Calculated properties

We ran PBEsol on W3Hf4MoSi8 (Pm) and found that its volume per atom is 15.4 Å³/atom. We ran HSE06 on ordered InAs0.75P0.25 (P-43m, #215) and found that its calculated smallest valence-to-conduction band gap at the same k-point is 0.435 eV. We ran PBEsol on kesterite Cu2ZnSnSe4 (I-4) (+0.75% biaxial strain in the (001) plane) and found that its lattice strain perpendicular to the (001) planes is -0.963 %. When TaNi3 (Pmmn, #59) (uniaxial ε_[001] = +1.5%, ε⊥ = 0) is calculated with PBE, the mean nearest-neighbour distance is 2.553 Å, the shortest Ta–X distance (X in the first shell) is 2.561 Å and the longest Ta–neighbour distance in the first coordination sphere is 2.674 Å. When TaMoC2 (P4/mmm, #123) is calculated with LDA (remark: doubtful: it includes the strain energy of another functional's geometry), the E_form is -0.28 eV/atom. When TiRu3O8 (P2/m) (-3% biaxial strain in the (001) plane) is calculated with PBE, the mean density of states in a window of roughly ±0.4 eV centred on EF is 0.645 states/eV per atom. We ran PET-OMat-S (machine-learned potential) on ordered Mg0.25Zn0.75O (P3m1, #156) ((0001) biaxial strain, ε = -0.5%) and found that its volume per atom is 12.3 Å³/atom. We ran PET-OMAD-S (machine-learned potential) on RhCuAl2 (P4/mmm, #123) ((001) biaxial strain, ε = +2%) and found that its E_strain is 3.644 meV per atom and its average of the two in-plane principal stresses (tension taken as positive) is 2.182 GPa. We ran RPBE on Cs2HfVBr6 (P-3m1, #164) (remark: doubtful) and found that its wavenumber of the lowest-lying optical phonon at the Brillouin zone centre (negative if imaginary) is 20.82 cm-1. We ran r2SCAN+D3(BJ) on Ge2SiN4 (P21/m) (-0.75% biaxial strain in the (001) plane) and found that its calculated smallest valence-to-conduction band gap at the same k-point is 3.510 eV. When Cr4Zr2Si5 (Ibam, #72) is calculated with PBE, the magnetic moment is 0.00 μB/atom. When CoNi3Si8 (R-3m) is calculated with MACE-MPA-0 (machine-learned potential), the volume per atom is 13.3 Å³/atom. We ran PBEsol on LuPt4P2 (P4_2/mnm, #136) and found that its bulk elastic modulus is 198 GPa. We ran MACE-MPA-0 (machine-learned potential) on In2GaSb3 (Cm, #8) and found that its bulk elastic modulus is 43 GPa. We ran rigid-ion Morse (force field) on cubic SrTiO3 (Pm-3m) (-1.5% uniaxial strain along [001]) and found that its E_strain is 1.533 meV per atom and its uniaxial stress (tension positive) is -2.757 GPa. We ran SCAN on VSbO5 (Amm2, #38) (remark: doubtful) and found that its electron effective mass m* is 0.43 m_e. We ran PBEsol on B2NP (P3m1) (+1% uniaxial strain along [1-100]) (remark: doubtful: the gap is so narrow that the bands may be crossed or inverted) and found that its calculated bandgap energy is 0.12 eV. When ordered In0.75Ga0.25Sb (P3m1, #156) ((0001) biaxial strain, ε = +3%) is calculated with PBEsol, the calculated bandgap energy is 0.00 eV. When rutile (TiO2) is calculated with PBEsol, the calculated bandgap energy is 1.89 eV. Measurements on it find a band gap of 3.03 eV (rutile, bulk). We ran HSE06 on Al2NCl (P3m1) and found that its calculated bandgap energy is 0.00 eV. When IrNiGe4 (I4/mcm, #140) is calculated with PBE, the magnetic moment is 0.00 μB/atom. When HfGeO4 (P-42_1m, #113) is calculated with MACE-MPA-0+D3(BJ) (machine-learned potential), the wavenumber of the lowest-lying optical phonon at the Brillouin zone centre (negative if imaginary) is 103.1 cm-1. We ran PBE on gamma-Si3N4 (Fd-3m, #227) and found that its wavenumber of the lowest-lying optical phonon at the Brillouin zone centre (negative if imaginary) is 304.6 cm-1. When YScInN3 (Cmmm, #65) is calculated with LDA, the volume per atom is 12.5 Å³/atom.